Computed values

When the (101) surface of HfIn14Sb15 in I-4 is calculated with PET-MAD, the machine learning force field (MLFF) energy of nondissociative CH₄ adsorption at MLFF-relaxed geometries is -0.12 eV.

We ran PET-MAD on Ru₂AsP(101) surface in No. 11 and found that its machine learning force field (MLFF) energy of nondissociative CH₄ adsorption at MLFF-relaxed geometries is -0.20 eV.

We ran PET-MAD on Au₂₀Co₁₈Ge₃(0001) surface in No. 147 and found that its machine learning force field (MLFF) energy of nondissociative CH₄ adsorption at MLFF-relaxed geometries is -0.12 eV.

When Zn₃₂CuSe₃₂(011̄2) surface in No. 160 is calculated with PET-MAD, the machine learning force field (MLFF) energy of nondissociative CH₄ adsorption at MLFF-relaxed geometries is -0.29 eV.

When the (111) surface of ScCu4In in F-43m is calculated with PET-MAD, the machine learning force field (MLFF) energy of nondissociative CH₄ adsorption at MLFF-relaxed geometries is -0.10 eV.

When Sn₃Zr₂Y₃(0001) surface in No. 193 is calculated with PET-MAD, the machine learning force field (MLFF) energy of nondissociative CH₄ adsorption at MLFF-relaxed geometries is -0.32 eV.